Simulation summary

Q: What does PET-OMat-S (machine-learned potential) give for tetragonal Zr2WRh (space group P4/mmm, no. 123)?
A: The average volume per atom is 18.3 Å^3/atom.

Task: estimate the HSE06 result for AlB2-type HfB2.
Answer: DOS near E_F (about ±0.2 eV) 0.088 states/eV per atom

Task: estimate the MACE-MPA-0 (machine-learned potential) result for tetragonal RhCo2Sn (space group P4/mmm, no. 123).
Answer: average volume per atom 14.0 Å^3/atom

Task: estimate the HSE06 result for Pb3ZnSn2Te6 (space group Amm2) (remark: doubtful: the gap is so narrow that the bands may be crossed or inverted).
Answer: theoretical lowest direct band-gap energy E_dir 0.782 eV